First-principles data

Na4GeO4 in P-1, C on O's site, site 2i at 0.35 0.85 0.93
functional: r2SCAN with HSE06 band edges
remark: further charges may be stable
acceptor ionization energy (−/0): 3.90 eV
E_CBM - E(−/0): 0.76 eV

KCu₄AsS₄ in P2₁, As_Cu, on the 2a site, fractional coordinates 0.42, 0.12, 0.87
functional: HSE06
E(2−/−) - E_VBM: 1.55 eV
E_CBM - E(2−/−): 0.70 eV

rhombohedral SmOF, V_O
functional: r2SCAN with HSE06 band edges
remark: further charges may be stable; 4f levels left out
E(+/2+) - E_VBM: 3.77 eV
E_CBM - E(+/2+): 2.47 eV
E(0/+) - E_VBM: 4.52 eV
donor ionization energy (0/+): 1.72 eV
acceptor ionization energy (−/0): 5.54 eV
E_CBM - E(−/0): 0.70 eV

sapphire (Al₂O₃), (Hᵢ + Ga_Al) complex
functional: PBE0
remark: some electrons of Ga_Al–H_i(-2) may be the host's own
E(2−/−) - E_VBM: 8.24 eV